Computed values

Within DD-PBE0 on HSE06 geometries, Mn on Ga's site next to a vacancy of N in wurtzite GaN in P63mc (charge +1, spin 2, about Cs symmetry) is found to have a total spin population on the Ga atoms of 0.15 electrons, a total spin population on the Mn atoms of 3.81 electrons and a total spin population on the N atoms of 0.04 electrons.
Within HSE06 hybrid DFT, a vacancy–gallium defect pair (VO–GaTi) in rutile titanium dioxide in P42/mnm, No. 136 (0 charge state, S = 1/2, symmetry close to C1) (remark: the defect's images may have set the spin's place) is found to have a total spin population on the Ga atoms of 0.00 electrons, a total spin population on the O atoms of 0.04 electrons and a total spin population on the Ti atoms of 0.96 electrons.
A nitrogen–germanium defect pair (NO–GeGa) in monoclinic gallium oxide (charge state +1, S = 1/2, at the Ga site coordinated by 4 O (mean bond length 1.84 Å) and the O site coordinated by 3 Ga (mean bond length 1.87 Å), approximately C1 symmetry) was studied in PBEsol on HSE06 geometries, where its total spin population on the Ga atoms equals -0.01 electrons, its total spin population on the Ge atoms equals 0.00 electrons, its total spin population on the N atoms equals 0.75 electrons and its total spin population on the O atoms equals 0.26 electrons.
Within r2SCAN on HSE06 geometries, a vacancy–nitrogen defect pair (VIn–NO) in InGaZnO4 (IGZO) in P2/m, No. 10 (Ga and Zn ordered in rows, charge -1, spin 1/2, on the In site with 6 O at a mean 2.19 Å and the O site with 1 Ga and 3 In at a mean 2.15 Å, about C1 symmetry) (remark: this charge is never the stable one) is found to have a total spin population on the Ga atoms of 0.00 electrons, a total spin population on the In atoms of 0.01 electrons, a total spin population on the N atoms of 0.69 electrons, a total spin population on the O atoms of 0.30 electrons and a total spin population on the Zn atoms of 0.00 electrons.